Computed values

## tetragonal Ba2CaPd4Bi3 (space group No. 115)
r2SCAN+rVV10 results
average Ba Bader charge: 1.26 e
average Ca Bader charge: 1.32 e
average Pd Bader charge: -0.76 e
average Bi Bader charge: -0.26 e

## monoclinic Sr3In3Ga (space group No. 12)
r2SCAN meta-GGA results
average Sr Bader charge: 1.32 e
average In Bader charge: -1.04 e
average Ga Bader charge: -0.83 e

## tetragonal HfTi2GaC (space group No. 123)
r2SCAN meta-GGA results
average Hf Bader charge: 1.41 e
average Ti Bader charge: 1.27 e
average Ga Bader charge: -1.58 e
average C Bader charge: -2.37 e

## orthorhombic CH5N5O (space group No. 43)
r2SCAN+rVV10 results
average C Bader charge: 1.87 e
average H Bader charge: 0.52 e
average O Bader charge: -1.30 e
average N Bader charge: -0.63 e

## In4SeS5 (space group Pmmn)
r2SCAN+rVV10 results
average In Bader charge: 1.39 e
average Se Bader charge: -0.78 e
average S Bader charge: -0.95 e

## SrCa3Se4 (space group P4/mmm)
r2SCAN+rVV10 results
average Sr Bader charge: 1.48 e
average Ca Bader charge: 1.51 e
average Se Bader charge: -1.50 e

## monoclinic La2Ru2Cu (space group No. 15)
r2SCAN meta-GGA results
average La Bader charge: 1.22 e
average Ru Bader charge: -1.00 e
average Cu Bader charge: -0.43 e

## monoclinic C2H2N4O3 (space group No. 14)
r2SCAN+rVV10 results
average C Bader charge: 1.77 e
average H Bader charge: 0.56 e
average O Bader charge: -0.73 e
average N Bader charge: -0.62 e

## monoclinic BiCuSnTe3 (space group No. 11)
r2SCAN+rVV10 results
average Bi Bader charge: 0.75 e
average Cu Bader charge: 0.17 e
average Sn Bader charge: 0.69 e
average Te Bader charge: -0.54 e

## orthorhombic AgInTeS (space group No. 24)
r2SCAN+rVV10 results
average Ag Bader charge: 0.31 e
average In Bader charge: 1.07 e
average Te Bader charge: -0.49 e
average S Bader charge: -0.89 e

## orthorhombic CaMg6 (space group No. 62)
r2SCAN meta-GGA results
average Ca Bader charge: 1.30 e

## orthorhombic CsAlGeO4 (space group No. 44)
r2SCAN meta-GGA results
average Cs Bader charge: 0.88 e
average Al Bader charge: 2.57 e
average Ge Bader charge: 2.53 e
average O Bader charge: -1.50 e

## orthorhombic Y2Zr24O51 (space group No. 25)
r2SCAN meta-GGA results
average Y Bader charge: 2.17 e
average Zr Bader charge: 2.70 e
average O Bader charge: -1.36 e

## Zr3SeCl7 (space group P3m1)
r2SCAN+rVV10 results
average Zr Bader charge: 1.95 e
average Se Bader charge: -1.03 e
average Cl Bader charge: -0.69 e

## Sc6MgNi5 (space group Cmmm)
r2SCAN meta-GGA results
average Sc Bader charge: 1.42 e
average Mg Bader charge: 1.20 e
average Ni Bader charge: -1.94 e

## LiScPu2S4 (space group P2/m)
r2SCAN meta-GGA results
average Li Bader charge: 0.91 e
average Sc Bader charge: 1.77 e
average Pu Bader charge: 1.52 e
average S Bader charge: -1.43 e